Simulation summary

V6Mo3Ti2Cr (Immm, #71) by LDA (remark: doubtful: it includes the strain energy of another functional's geometry) → energy of mixing ΔE_mix (reference states: V2MoCr and V2MoTi, both in space group Fm-3m) 3.986 meV/atom